First-principles data

We ran DFT-r2SCAN on manganese substituting for scandium at the coincidence interface of Al3Sc(111) with Si-terminated zinc-blende (3C) SiC(111) (substituting on the most compressed Sc site, one solute atom per 1.16 nm², matched at 4:13 surface cells, rotated by 13.9°, SiC strained by 4.1% and 4.1%) (remark: not checked against measurements; an idealized interface, with no sites tried inside the SiC) and found that its segregation energy relative to a substitutional site in bulk Al3Sc (negative = favorable segregation) is -1.41 eV.
When the Ta atom occupying one Al site at a Σ11 (113)/[1-10] symmetric tilt grain boundary in Cu3Au-type Al3Sc (substituting on the most open Al site, one solute atom per 1.11 nm²) is calculated with DFT-r2SCAN (remark: not checked against measurements), the segregation energy relative to a substitutional site in bulk Al3Sc (negative = favorable segregation) is -0.35 eV.
We ran RPBE on tungsten substituted for aluminum at the coincidence interface of Al3Sc(111) and oxygen-terminated alpha-quartz SiO2(0001) (one solute atom per 0.87 nm², matched at 3:4 surface cells, rotated by 30°, SiO2 strained by 1.7% and 1.7%) (remark: not checked against measurements; an idealized interface, with no sites tried inside the SiO2; the partner has distorted; a lower structure may exist) and found that its E_seg at the most stable segregation site, relative to a substitutional site in bulk Al3Sc (negative if bound) is -0.35 eV.
When Ti_Al substitutional defect at the coincidence-site interface of Al3Sc(111) and N-terminated WC-structured TaN(0001) (substituting on the most compressed Al site, one solute atom per 0.87 nm², matched at 1:4 surface cells, rotated by 0°, TaN strained by -1.6% and -1.6%) is calculated with DFT-r2SCAN (remark: not checked against measurements; an idealized interface, with no sites tried inside the TaN; the solute has traded sites with a host atom; the solute relaxes over 1 Å off that site), the segregation energy relative to a substitutional site in bulk Al3Sc (negative = favorable segregation) is -1.23 eV.